{"formula": "TiN", "sg": "#225", "case": "Ar at an interstitial site (Ar_i), Ar occupying the site of a dislodged N atom, at 1 bar Ar partial pressure, if no compound precipitates", "xc": "RPBE on rescaled r2SCAN geometries", "remark": "not checked against measurements; the small cell strains the interstitial, raising its energy", "log10 of the solubility in Ar atoms per host atom (100 °C)": -198.6, "log10 of the solubility in Ar atoms per host atom (400 °C)": -112.7, "log10 of the solubility in Ar atoms per host atom (800 °C)": -72.9}
{"formula": "the reaction SiCl2F* → SiCl2* + F* on Si-terminated Mo5Si3(110)", "xc": "optB88-vdW//rev-vdW-DF2", "remark": "the same calculation in rev-vdW-DF2 missed its lab check", "activation barrier from the adsorbed reactant [eV]": 0.60}